Simulation summary

At the r2SCAN+rVV10 level, Tl3TaO4 in P63 shows a calculated density of 8.74 g/cm^3, an energy relative to the most stable decomposition products of 83 meV/atom and a cohesive energy of 5.10 eV per atom.
According to DFT (r2SCAN), LaIrC2 in Amm2 has a ΔHf of -0.39 eV per atom.
According to r2SCAN+rVV10, Zr2OsPtSb2 in P-4m2 has an effective hole mass mh* along the direction of largest mass of 0.58 m_e, a separation ΔE between the top valence band and the next lower band at the hole band edge of 0.33 eV, a minimum interband spacing to the next-higher band over near-edge electron states of 0.01 eV, a smallest energy separation to the next band among states near the valence band maximum of 0.28 eV and an averaged effective mass of the heavier carrier type (electron or hole) of 1.08 m_e.
According to phonons alone in r2SCAN, at 300 K, C15 Be2Ta has an electron λ_mfp (300 K, r2SCAN) of 6.0 nm.
According to hybrid DFT (HSE06), SrMg5As4 in P-3m1 has a calculated direct band gap of 1.95 eV.
According to the Bethe-Salpeter equation (on r2SCAN's bands), LiNH3I in Cmc21, #36 has a first bright exciton's total oscillator strength of 2.03 per nm³, a singlet–triplet energy gap ΔEST of 94.2 meV, a BSE-calculated electron–hole binding energy of the lowest-lying spin-singlet exciton of 0.678 eV and an energy offset ΔE of the lowest optically bright exciton from the lowest singlet state of 0.000 meV.
At the DFT-PBE level, Sc6RuSb2 (scandium ruthenium antimonide) in P-62m, #189 shows a ΔHf of -0.68 eV per atom.
According to PBEsol, for the best-conducting or the mean polarisation, Y2TiAl3 intermetallic in R-3m, #166 (wavelength: 555, thickness: 10) (remark: above a zero of ε1 at 0.27 eV that is too damped to count) has an energy ħω_pl of the lowest plasma resonance (highest-conductivity or mean polarisation) of 14.01 eV.